r2SCAN-D4/SMD//B3LYP-D4 gives aqueous Si–N hydrolysis of the Si(NH2)2(OH)-NH2 cluster model of SiN_x with water as the attacking species (microsolvated by 3 additional waters, in pure water, associative channel) (remark: this method missed its lab check) a G(reactant complex) − G(separated reactants) at 25 °C of 3.1 kJ/mol, a Gibbs energy change at 25 °C on going from the separated reactants to transition state 1 (Si-O formation accompanied by 2 H transfers) of 39.0 kJ/mol, a free energy of the adduct intermediate relative to the isolated reactants at 25 °C of -15.9 kJ/mol, a Gibbs free energy of TS2 (Si–N bond cleavage) relative to the separated reactants at 25 °C of -8.4 kJ/mol and a Gibbs free energy of the product complex relative to the separated reactants at 25 °C of -78.1 kJ/mol.